According to RPBE//rev-vdW-DF2, the reaction Ir(cod)(Cp)* → Ir(Cp)* + cod* on Ir(211) precovered with 7.7 CO per nm² (1.82 nm² cell, cod: 1,5-cyclooctadiene) (remark: the barrier may be too high, as the path starts above the reactants' lowest state; the clean surface was searched harder than the layer; no saddle was found on the path; it binds differently on the clean surface; the clean surface's value is doubtful) has a peak energy shift ΔE_peak vs. the clean surface (proposed path, gas-referenced energies) of 4.73 eV.
According to RPBE-D3//r2SCAN+rVV10, OH on fluorinated bixbyite In2O3(111) (10.1 F/nm²) (coverage 0.56 per nm², intact) (remark: not checked against measurements; one of several forms of this termination; a bond of the surface opens) has an adsorption energy (negative if bound) of -0.89 eV.
At the HSE06 level, Hf on Si's site next to Hf on Si's site in alpha-quartz SiO2 (P3221) (charge -1, spin 1/2, about C1 symmetry, nucleus: O with 2 Si at 1.61 to 1.62 Å, 3.57 Å from the atom with the most spin) shows a spin-up minus spin-down p occupation in the atom's PAW sphere of 0.005 electrons.
At the r2SCAN ΔSCF level, a Hf atom (bonded to 4 O at 1.97 to 2.20 Å and 1 C at 2.19 Å; bonded to the added C; 2.9 Å into the monoclinic HfO2(001) from the electrode's outer plane) at C on O's site (2.2 Å into the monoclinic HfO2(001) from the electrode's outer plane) in a stack of monoclinic HfO2(001) slab confined between the (001) faces of two TaN electrodes (remark: atoms' shifts narrowly missed their lab check; one small model of the interface; the stack has a lower, rebuilt form; without the defect, a final state screened by an electron from the metal, up to 1 eV under the poorly screened one; a final state screened by an electron from the metal, up to 1 eV under the poorly screened one; the frozen core made Hf's shifts 21% too large in test molecules) shows a XPS binding-energy shift of Hf 4f from the same atom's defect-free value of -0.55 eV.
At the RPBE level, Pt(111) with adsorbed Cl2 and no other surface species or termination layer (coverage 0.94 per nm², reacted: split into 2 × Cl (on Pt), 1 Cl-Cl bond opened) shows a length of the shortest adsorbate-to-surface Cl-Pt bond of 2.51 angstrom.
According to DD-PBE0 on HSE06 geometries, a N–N defect pair (NO–NO) in C-type Y2O3 (charge +2, spin 1, about C2 symmetry, nucleus: Y with 4 O at 2.18 to 2.21 Å and 2 N at 2.36 Å, 2.36 Å from the atom with the most spin) has a ∫(ρ↑ − ρ↓) dV over the atom's Voronoi cell of 0.066 electrons.
At the LAK on r2SCAN geometries level, an In atom (bonded to 5 O; 3.04 Å from the defect) at interstitial H (charge +1; as a hydroxyl; nearest metals Zn at 2.3 Å, Ga at 2.4 Å, In at 2.6 Å, Ga at 3.0 Å and In at 3.0 Å) in a-In–Ga–Zn–O with cation ratio In:Ga:Zn = 3:2:1 (remark: such values missed their lab check, which had only other elements; a learned potential made the glass) shows a C_Q (e²qQ/h) of ¹¹⁵In of -262 MHz.
According to PBEsol on r2SCAN+rVV10 geometries, a wurtzite Al0.67Sc0.33N(0001) capacitor with Ru(0001) electrodes under short-circuit boundary conditions (8 cation planes thick, ordered alloy with zigzag chains of the rarer cation, hcp Ru strained to fit the film, abrupt single-domain model, with 2/3 N added for each outermost cation at its top interface, polarized toward the top interface) (remark: not checked against measurements) has a normal component of the electric field within the film (negative if directed against the polarisation) of 3.7 MV/cm.
At the PBEsol on r2SCAN geometries level, amorphous Ir45Ta55 with one added Pt atom (relaxed from the largest voids, mean over sites) (remark: not checked against measurements; a learned potential made the glass) shows a heat of solution relative to bulk Pt of -0.84 eV and a solution energy at the saddle point of the lowest-barrier hop, relative to bulk Pt of 0.57 eV.
At the r2SCAN on HSE06 geometries level, a Zn–Ge defect pair (ZnGa–GeGa) in β-Ga2O3 (charge +1, spin 1/2, on the Ga site with 4 O at a mean 1.84 Å and the Ga site with 4 O at a mean 1.84 Å, about C1 symmetry, nucleus: Ga with 6 O at 1.93 to 2.07 Å, 2.03 Å from the atom with the most spin) shows a ∫(ρ↑ − ρ↓) dV over the atom's Voronoi cell of -0.006 electrons.
According to detailed balance with unit sticking on optB88-vdW//rev-vdW-DF2, cyclo[CH2CH2CH2CHCH] adsorbed on Al-terminated NiAl(100) (remark: the same calculation in rev-vdW-DF2 missed its lab check on binding energies) has a base-10 logarithm of the desorption rate constant in s⁻¹ at 200 °C of -2.0, a base-10 logarithm of the desorption rate constant in s⁻¹ at 300 °C of 1.4 and a base-10 logarithm of the desorption rate constant in s⁻¹ at 400 °C of 3.8.
According to r2SCAN ΔSCF, a Zr atom (bonded to 6 O at 2.04 to 2.25 Å; 3.4 Å from the defect's centre; 3.1 Å into the orthorhombic Hf0.5Zr0.5O2 from the electrode's outer plane that the polarization points towards) at C on O's site (in the electrode's outer plane that the polarization points towards) in a stack of orthorhombic Hf0.5Zr0.5O2 film between (001)-oriented tungsten electrodes, with 6.0 extra oxygen atoms per square nanometer (remark: atoms' shifts narrowly missed their lab check; one small model of the interface; the stack has a lower, rebuilt form; atoms move off their sites; without the defect, a final state screened by an electron from the metal, up to 1 eV under the poorly screened one; a final state screened by an electron from the metal, up to 1 eV under the poorly screened one) has a XPS binding-energy shift of Zr 3d from the same atom's defect-free value of 0.07 eV.
According to binary-encounter-Bethe (BEB) theory on G0W0 levels//ωB97X-D3(BJ), gaseous IrOCl (name: chlorooxoiridium) (remark: not checked against measurements) has a total electron impact ionisation cross-section at 10 eV of 0.0142 Å², a total electron impact ionisation cross-section at 12 eV of 0.460 Å², a total electron impact ionisation cross-section at 15 eV of 1.60 Å², a total electron impact ionisation cross-section at 20 eV of 3.97 Å², a total electron impact ionisation cross-section at 30 eV of 7.15 Å² and a total electron impact ionisation cross-section at 50 eV of 9.78 Å².
According to r2SCAN, substitutional Sb on the Ta site in amorphous Ta50C25N25 (mean over sites) (remark: not checked against measurements; a learned potential made the glass) has a substitution energy relative to bulk Sb and bulk Ta of 4.07 eV.
At the G0W0@ωB97X-D3(BJ)//ωB97X-D3(BJ) level, gaseous Mo(vtms)(CO)4 (name: tetracarbonyl(vinyltrimethylsilane)molybdenum) (remark: not checked against measurements; a structure keeps a stray imaginary mode) shows a binding energy of the occupied level numbered 13 from the HOMO, degenerate sets counted once of 15.4 eV, a binding energy of the occupied level numbered 14 from the HOMO, degenerate sets counted once of 15.6 eV, a binding energy of the occupied level numbered 15 from the HOMO, degenerate sets counted once of 16.7 eV, a binding energy of the occupied level numbered 16 from the HOMO, degenerate sets counted once of 17.8 eV, a binding energy of the occupied level numbered 17 from the HOMO, degenerate sets counted once of 18.3 eV and a binding energy of the occupied level numbered 18 from the HOMO, degenerate sets counted once of 18.7 eV.
At the PBEsol ΔSCF on r2SCAN+rVV10 geometries level, a C atom (bonded to 3 H and C, and to Ru of the surface) of intact adsorbed Hf(MeCp)2Me(OMe) on adsorbate-free Ru (0001) facet (coverage 0.63 per nm²) (remark: not checked against measurements; partly dissociated, with a bond stretched by over 18%; at best metastable, as a reacted form is lower) shows a core-level C 1s binding-energy shift (relative to C bonded to 3 H and C in gaseous Hf(MeCp)2Me(OMe), 1.50 Å from its heavy neighbour, after adding the adsorbate-free surface's work function) of -1.03 eV.
According to PBEsol on HSE06 geometries, a F–Ca defect pair (FO–CaAl) in corundum (Al2O3) (charge +1, spin 1/2, about C1 symmetry, nucleus: Al with 6 O at 1.83 to 1.98 Å, 3.28 Å from the atom with the most spin) (remark: the isotropic part lacks core polarization) has an a_iso(²⁷Al) of -9.04 MHz and an axial part b of the aluminum-27 hyperfine interaction (A∥ = A_iso + 2b) of 0.78 MHz.
According to r2SCAN on HSE06 geometries, Zr-site Mn (MnZr) in monoclinic ZrO2 (charge 0, spin 3/2, about C1 symmetry, nucleus: Zr with 7 O at 2.04 to 2.26 Å, 3.12 Å from the atom with the most spin) (remark: hardly checked against measurements for such a metal; the isotropic part lacks core polarization; in a test radical the isotropic part was over 25% off the all-electron value) has a ⁹¹Zr anisotropic hyperfine coupling constant b (A∥ = a + 2b) of -0.70 MHz.
At the BEEF-vdW on rev-vdW-DF2 geometries level, an ordered monolayer of the alcohol C8H18O (R-OH → RO* + H*, R = octyl, H* on a surface anion) on rutile GeO2, clean (110) surface (3.74 molecules per nm², 2 per cell) (remark: not checked against measurements; sensitive to the slab's thickness; protons moved, so the layer isn't quite the equation's product) shows an energy of reaction per attached molecule starting from the unfunctionalised substrate and the gas (negative if downhill) of -1.56 eV.
At the r2SCAN level, N on O's site next to P on Si's site in ZrSiO4 (I41/amd) (charge 0, Cs symmetry, local vibrational mode: the highest of 2, mainly a stretch of P-N) shows a KE(defect N)/KE(mode) of 0.65, a KE(defect P)/KE(mode) of 0.22 and a vibration angle of the defect's N atom with respect to the c-axis of 55 degrees.
According to detailed balance with unit sticking on r2SCAN+rVV10//rev-vdW-DF2, Al(acac)I2 adsorbed on Al/Cu-terminated θ-CuAl2(101) (acac: acetylacetonate) (remark: the same calculation in rev-vdW-DF2 missed its lab check on binding energies; some starts fell apart, so it may be short-lived) has a base-10 logarithm of the desorption rate constant in s⁻¹ at 200 °C of 6.8, a base-10 logarithm of the desorption rate constant in s⁻¹ at 300 °C of 9.1 and a base-10 logarithm of the desorption rate constant in s⁻¹ at 400 °C of 10.6.
According to ωB97X-D3(BJ), gaseous SiCl(CH3)(OH)2 has a dipole moment μ of 0.97 D.
At the r2SCAN with half a core hole level, an O atom (neighbours Ga at 1.84 Å (which has 5 O), Ga at 1.96 Å (5 O), Ga at 1.98 Å (5 O), Ga at 2.21 Å (5 O)) in amorphous In-Ga mixed oxide with a molar In-to-Ga ratio of 1:5 (defect-free, quenched sample 8, 1 eV broadening, energy scale calibrated to ZnO's measured peak) (remark: not checked against measurements; a learned potential made the glass) shows an absolute height of the 1st of 3 peaks in the oxygen K-edge absorption spectrum of 0.96 Mb, an absolute height of the 2nd of 3 peaks in the oxygen K-edge absorption spectrum of 1.01 Mb and a peak absorption cross section σ_peak at the oxygen K edge (3rd peak out of 3) of 0.96 Mb.
At the r2SCAN level, an O atom (bonded to 2 In and 2 Zn at 1.97 to 2.33 Å) in amorphous In-Zn mixed oxide with a molar In-to-Zn ratio of 1:5 (defect-free, quenched sample 6) (remark: such values missed their lab check; a learned potential made the glass) shows a C_Q(¹⁷O) of 1.70 MHz and an asymmetry ηQ of the quadrupole coupling tensor of 0.70.
At the HISS level, Ge on Si's site near the interface of SiO2 on Si0.75Ge0.25(001) strained to Si (1.6 Å into the amorphous SiO2 from interface 2, at a site bonded to 4 O) (remark: one site in one model; shallow levels aren't counted) shows a defect charge q stable over the whole Si0.75Ge0.25 bandgap of 0.00 e.
According to BEEF-vdW on rescaled rev-vdW-DF2 geometries, Sb in place of one Si atom in the top plane of the Si/Ti-terminated C54-TiSi2(131) surface (axes a < b < c) (remark: the same calculation in rev-vdW-DF2 missed its lab check on pure metals) has a substitution energy of Sb for Si (Sb referenced to gas-phase SbH3 minus 3/2 H2, Si to solid Si) of -1.76 eV and a segregation energy ΔE_seg referenced to a like site 4.6 Å beneath the surface (negative values favour this site) of -1.63 eV.
At the harmonic transition-state theory on RPBE//rev-vdW-DF2 level, the SiCl3–H bond-breaking step SiHCl3* → SiCl3* + H* on Si-terminated CoSi2(111) with 1.8 PF3 nm⁻² preadsorbed (1.12 nm² cell) (remark: DFT didn't follow the whole path; may be too fast, as any rise to the separated fragments isn't counted) shows a log10 of the reactive sticking probability at 300 °C, assuming no blocking by the layer of -12.9.
At the PBEsol on r2SCAN geometries level, amorphous AlN with one added Ge atom (charge 0, mean over cells) (remark: not checked against measurements; a learned potential made the glass; a lower path may be missing) shows an Em (10 Å, from lowest-energy site) of 3.88 eV.
At the r2SCAN level, substitutional Zn at the Σ5(210)[001] symmetric tilt grain boundary in fcc Cu (one Zn atom per 0.14 nm² of boundary, pulled along its normal at 0 K with the lateral lattice held, 30-site bicrystal 3.6 Å across at its narrowest with boundaries 12 Å apart, strain counted from the clean bicrystal's length, tension positive) (remark: not fully relaxed) shows a normal stress at 20.25% strain of 12.5 GPa and a normal stress at 21% strain of 11.2 GPa.
According to RPBE//rev-vdW-DF2, adsorbed BH3 on Mo(321) with preadsorbed Br at 7.2 atoms/nm² (1.11 nm² cell) (remark: the same calculation in rev-vdW-DF2 missed its lab check on clean surfaces) has an adsorption energy E_ads (negative = bound) of -1.67 eV and a change in E_ads with respect to the pristine surface (positive = less strongly bound) of 0.61 eV.
At the rev-vdW-DF2 level, the band of the O-H stretch of OH bonded to Ga and In (one mode per cell) at the reacting site before the step O-H* + WF6 → O-WF5* + HF on amorphous InGaZnO4 with 6.9 OH per nm² (1.2 nm² cell) (remark: not checked against measurements; one small patch, and a learned potential made the glass) shows an IIR per cell (E ⊥ surface) of 11 km/mol.
At the r2SCAN level, cleavage on the (111) plane of ZnSe (F-43m) (cut between atomic planes 2.45 Å apart, with Zn outermost on one side and Se on the other) shows a tensile stress across the cleavage plane when rigidly opened by 0.15 Å of 7.65 GPa, a tensile stress across the cleavage plane when rigidly opened by 0.3 Å of 11.6 GPa, a tensile stress across the cleavage plane when rigidly opened by 0.45 Å of 13.4 GPa, a tensile stress across the cleavage plane when rigidly opened by 0.6 Å of 13.7 GPa, a tensile stress across the cleavage plane when rigidly opened by 0.8 Å of 13.4 GPa and a tensile stress across the cleavage plane when rigidly opened by 1.05 Å of 12.1 GPa.